Compound, Symmetry, System, Functional, Surface formation energy [J m⁻²]
tetragonal Sc5Pd2Bi, "I4/mcm, no. 140", (103) surface plane, r2SCAN, 1.2